Computed values

1. orthorhombic PbCdSn2Te2Se2 (Pmmm): HSE (remark: doubtful: the cell and its end members may not have kept one structure) ΔE_mix vs. Pmmm PbCdSn2Se4 and Pmmm PbCdSn2Te4 41.03 meV per atom